Simulation summary

With PBEsol, we obtain for BiAgSr [P63mc, No. 186] (remark: doubtful) a c of 8.198 Å.